First-principles data

transition-state theory on optB88-vdW//r2SCAN+rVV10 gives the reaction aniline → NHPh* + H* (by N-H scission, opening one of the surface's Si-O bonds) on α-cristobalite SiO2(101) surface with 4.9 Si-H groups per nm² (at a gas pressure of 10 Pa, in a 1.63 nm² simulation cell) (remark: r2SCAN+rVV10 missed its lab check on sticking probabilities; the product can fall back, so it assumes a further step that takes 1 s; with estimated vibrations) a common logarithm of the net per-site reaction rate in s⁻¹ at 150 °C, competition from other reactions ignored of -24.7, a common logarithm of the net per-site reaction rate in s⁻¹ at 250 °C, competition from other reactions ignored of -22.6, a common logarithm of the net per-site reaction rate in s⁻¹ at 350 °C, competition from other reactions ignored of -21.1 and a common logarithm of the net per-site reaction rate in s⁻¹ at 450 °C, competition from other reactions ignored of -20.1.
transition-state theory on rev-vdW-DF2//r2SCAN+rVV10 predicts that the reaction O-[C4H12NSi]* + HfCl4 → O-HfCl3* + [C4H12NSi]Cl at a full inhibitor layer of bis(dimethylamino)dimethylsilane (bound by SiMe2(NMe2)2 + H* → SiC4H12N* + C2H7N; 1.8 per nm²) on a-Al2O3 with an OH site density of 7.2 sites/nm² (at a gas pressure of 10 Pa, in a 1.11 nm² simulation cell) (remark: not checked against measurements; an unconfirmed saddle; one patch of a glass that a learned potential made; the separated products may be too high; the slab has a lower form; with estimated vibrations) has a common logarithm of the net per-site reaction rate in s⁻¹ at 150 °C, competition from other reactions ignored of -13.4, a common logarithm of the net per-site reaction rate in s⁻¹ at 250 °C, competition from other reactions ignored of -11.2 and a common logarithm of the net per-site reaction rate in s⁻¹ at 350 °C, competition from other reactions ignored of -9.7.
transition-state theory on ωB97M-V//r2SCAN+rVV10 gives the reaction [C2F3O2]* + Mo(CO)6 → [C2F3O2]Mo(CO)5* + CO at a full inhibitor layer of CF3COOH (bound by CF3COOH + NH2* → C2O2F3* + NH3; 3.4 per nm²), less one molecule per cell, on amorphous Si3N4 with 4.3 NH2 and 4.3 NH per nm² (1.16 nm² cell, gas at 10 Pa) (remark: not checked against measurements; its edge-sharing tetrahedra may be unusually reactive; one patch of a glass that a learned potential made; the slab has a lower form; with estimated vibrations) a common logarithm of the net per-site reaction rate in s⁻¹ at 150 °C, competition from other reactions ignored of -9.0, a common logarithm of the net per-site reaction rate in s⁻¹ at 250 °C, competition from other reactions ignored of -7.2 and a common logarithm of the net per-site reaction rate in s⁻¹ at 350 °C, competition from other reactions ignored of -6.0.
transition-state theory on HSE06-D3(BJ)//r2SCAN+rVV10 predicts that the reaction C6H13S* + H* → HexSH at a full inhibitor layer of hexanethiol (bound by HexSH + OH* → C6H13S* + H2O; 4.2 per nm²) on a-HfO2 with an OH site density of 6.7 sites/nm² (1.19 nm² supercell) (remark: r2SCAN+rVV10 missed its lab check on layers' densities and losses; one patch of a glass that a learned potential made; the loss may only thin the layer) has a common logarithm of the net per-site reaction rate in s⁻¹ at 150 °C, competition from other reactions ignored of 3.9, a common logarithm of the net per-site reaction rate in s⁻¹ at 250 °C, competition from other reactions ignored of 6.8, a common logarithm of the net per-site reaction rate in s⁻¹ at 350 °C, competition from other reactions ignored of 8.7 and a common logarithm of the net per-site reaction rate in s⁻¹ at 450 °C, competition from other reactions ignored of 9.9.